Computed values

| Compound | Space group | System | Method | Remark | Result |
|---|---|---|---|---|---|
| TaTi<sub>3</sub>Si<sub>4</sub> | Pmmm | neutral Ti vacancy (site 1 of 3), supercell of 32 atoms | r2SCAN | - | electronic DOS in a window of about ±0.4 eV centered on the Fermi energy 0.535 states/eV per atom |
| ε-HfH<sub>2</sub> | - | - | PBE | - | electronic DOS in a window of about ±0.4 eV centered on the Fermi energy 0.206 states/eV per atom |
| Ti<sub>3</sub>MoAl<sub>2</sub>N<sub>2</sub> | P3m1 | neutral N vacancy (next to 3 Mo and 3 Ti), supercell of 32 atoms | PBE | - | electronic DOS in a window of about ±0.4 eV centered on the Fermi energy 0.538 states/eV per atom |
| PrYH<sub>6</sub> | P4/mmm | - | r2SCAN | doubtful | electronic DOS in a window of about ±0.4 eV centered on the Fermi energy 0.140 states/eV per atom; spin polarization near the Fermi level 83.48 % |
| cubic Laves phase HfV<sub>2</sub> | - | neutral vanadium antisite on the Hf site, supercell of 24 atoms | rSCAN | - | electronic DOS in a window of about ±0.4 eV centered on the Fermi energy 1.998 states/eV per atom |
| Ge<sub>2</sub>SbGaTe<sub>5</sub> | P3m1 | neutral Te antisite on the Ga site, supercell of 36 atoms | LDA | - | electronic DOS in a window of about ±0.4 eV centered on the Fermi energy 0.301 states/eV per atom |
| Li<sub>2</sub>In<sub>5</sub>Ag | I4/mmm | - | optB88-vdW | - | electronic DOS in a window of about ±0.4 eV centered on the Fermi energy 0.354 states/eV per atom |
| hexagonal NbB<sub>2</sub> | - | - | PBE | - | electronic DOS in a window of about ±0.4 eV centered on the Fermi energy 0.342 states/eV per atom; highest Γ-point phonon frequency of the simulation cell 772.0 1/cm |
| Ta4NbC5 | R-3m | Si substituting for C (site 2 of 3), 1 in 20 | r2SCAN | - | electronic DOS in a window of about ±0.4 eV centered on the Fermi energy 0.304 states/eV per atom |
| Hf5N5O2 | C2/m | neutral Hf vacancy (next to 5 N and 1 O), 36-atom cell | PBE | - | electronic DOS in a window of about ±0.4 eV centered on the Fermi energy 0.094 states/eV per atom |
| Nb<sub>2</sub>Rh<sub>5</sub>Cu<sub>2</sub>Al<sub>5</sub> | P4mm | Sn substituting for Al (site 4 of 5), 10% Sn doping | LDA | doubtful: the average over energy may be far from the value at the Fermi level itself, and can even change the other way | electronic DOS in a window of about ±0.4 eV centered on the Fermi energy 0.439 states/eV per atom |
| HfNbCN | P-6m2 | O substituting for C, 1 of 8 replaced | PBEsol | - | electronic DOS in a window of about ±0.4 eV centered on the Fermi energy 0.272 states/eV per atom |
| Rh<sub>3</sub>Si<sub>2</sub> | P-3m1 | Pt substituting for Rh (12-fold site), 1 of 18 replaced | r2SCAN+rVV10 | - | electronic DOS in a window of about ±0.4 eV centered on the Fermi energy 0.211 states/eV per atom |
| In<sub>6</sub>As<sub>2</sub>SbP<sub>3</sub> | Cm | - | PBE | - | electronic DOS in a window of about ±0.4 eV centered on the Fermi energy 0.431 states/eV per atom |
| LiPd7 | Fm-3m | Ga substituting for Li, 1 in 4 | PBEsol | doubtful | electronic DOS in a window of about ±0.4 eV centered on the Fermi energy 1.115 states/eV per atom |
| ThSc<sub>3</sub>As<sub>4</sub> | Pm-3m | neutral Th vacancy, supercell of 32 atoms | PBEsol | - | electronic DOS in a window of about ±0.4 eV centered on the Fermi energy 0.262 states/eV per atom |
| CuZnO2 | R3m | In substituting for Zn, 25% In | BLYP | - | electronic DOS in a window of about ±0.4 eV centered on the Fermi energy 0.480 states/eV per atom |
| ScHfSi | P6<sub>3</sub>/mmc | - | LDA | - | electronic DOS in a window of about ±0.4 eV centered on the Fermi energy 0.883 states/eV per atom |
| Mo3MnAl2 | P4mm | - | revTPSS | - | electronic DOS in a window of about ±0.4 eV centered on the Fermi energy 0.680 states/eV per atom |
| Nb2AlC MAX phase | P63/mmc | neutral H interstitial, 32-atom cell | PBE | - | electronic DOS in a window of about ±0.4 eV centered on the Fermi energy 0.360 states/eV per atom |
| IrPt | R-3m | neutral Ir vacancy, 32-atom cell | optB88-vdW | - | electronic DOS in a window of about ±0.4 eV centered on the Fermi energy 1.326 states/eV per atom |
| FePtNi2 | Cmmm | neutral Fe vacancy, 32-atom cell | PBEsol | - | electronic DOS in a window of about ±0.4 eV centered on the Fermi energy 1.014 states/eV per atom; spin polarization near the Fermi level -50.48 %; net spin magnetization integrated over the cell 33.47 μ_B; maximum site-projected spin moment 3.005 μ_B |
| Hf<sub>3</sub>Ge<sub>2</sub> | P4/mbm | Y substituting for Hf (4-fold site), 1 of 18 replaced | PBEsol | - | electronic DOS in a window of about ±0.4 eV centered on the Fermi energy 0.653 states/eV per atom |
| NbWS<sub>3</sub>Te | P3m1 | Cl substituting for S (site 2 of 3), 1 of 12 replaced | PBE | doubtful | electronic DOS in a window of about ±0.4 eV centered on the Fermi energy 0.398 states/eV per atom |